Crystal; Symmetry; Theory; Result
BiLiS4Sr2; Imma; r²SCAN; "electron effective mass for density of states calculations 0.87 mₑ; N_c at 300 K 2e+19 per cm³; energy separation to the next conduction band 0.72 eV; hole effective mass 1.3 mₑ; m_dh* 2.6 mₑ; valence band effective density of states N_v at 300 K 1.1e+20 per cm³"
O4TaZr; I4_1md; HSE; theoretical direct gap E_g^dir 0.83 eV
BiOs2O6; C2/c; r²SCAN; "principal component of the electric field gradient at the bismuth site -38.9 ×10²¹ V/m²; EFG asymmetry parameter η at the Bi site 0.44; Bi NQCC (absolute value) 397 MHz; highest pure quadrupole resonance frequency of bismuth 65.1 MHz"
C14H12CdN8S2; P-1; r2SCAN+rVV10; "G-modulus 5.7 GPa; elastic modulus 15.3 GPa; negative ratio of transverse to axial strain 0.35; ρ_calc 1.85 g/cm^3; bulk modulus B 15.4 GPa; universal elastic anisotropy (A_U) 6.8"
AlPdRuSc; Pmmm; r²SCAN; "R(450 nm) 46 %; R(550 nm) 53 %; R(633 nm) 53 %; R(650 nm) 53 %"
K2PbCeS4; P2/m; HSE; theoretical bandgap energy 1.37 eV
FrH4Rb3; I4/mmm; HSE; "theoretical direct gap E_g^dir 3.24 eV; theoretical band gap including spin-orbit coupling 3.16 eV; theoretical smallest same-k valence-to-conduction gap with SOC 3.16 eV"
CrO4Ta; C2/m; r2SCAN+U shifted to the HSE06 gap; "static refractive index n(0) 2.05; high-frequency dielectric constant 4.19; optical constant n at 589 nm 2.10; static electronic birefringence 0.088; optical birefringence at 589 nm 0.096; Abbe number V_d 30"